First-principles data

We ran transition-state theory on optB88-vdW//r²SCAN+rVV10 on the reaction MoO2Br2 → MoO2Br* + Br* on bare (0001) face of ruthenium (A = 1.01 nm², P = 10 Pa) (remark: r2SCAN+rVV10 missed its lab check on sticking probabilities; an upper limit; no saddle was found; the adsorbed molecule has a nearly broken bond) and found that its log10 of the net rate per site in s⁻¹, ignoring competing reactions (150 °C) is 4.2, its log10 of the net rate per site in s⁻¹, ignoring competing reactions (250 °C) is 4.1, its log10 of the net rate per site in s⁻¹, ignoring competing reactions (350 °C) is 4.1 and its log10 of the net rate per site in s⁻¹, ignoring competing reactions (450 °C) is 4.1.

We ran LC-ωPBE-D3(BJ)/SMD//B3LYP-D4 with no outer waters on the aqueous conversion of [Zn(C4H5NO4)(H2O)3] (octahedral, singlet, ligand bound by 1 amine N and 2 carboxyl O) to [Zn(C4H5NO4)(H2O)2] (square pyramidal, singlet, ligand bound by 1 amine N and 2 carboxyl O) (balanced by liquid water; ligand, in any protonation state: L-aspartate) (remark: not checked against measurements) and found that its standard Gibbs energy change at 25 °C is 1.8 kJ/mol.

When one Sc atom on a free-standing graphene monolayer with a divacancy and 4 substitutional N at its rim is calculated with r²SCAN+rVV10 (remark: not checked against measurements; leaving the opening costs more), the barrier to pass through the sheet from where it lands is 1.06 eV.

We ran rev-vdW-DF2 on H atom transfer from adsorbed CHCHCHC to the Si-terminated C54-TiSi₂(111) surface, leaving CCHCHC* and found that its C-H distance in the transition state (breaking bond) is 1.68 Å, its magnitude of the transition state's imaginary frequency (rigid slab) is 984 cm-1, its net Bader charge on the adsorbate in the transition state is -3.17 e and its zero-point correction to the forward barrier is -0.21 eV.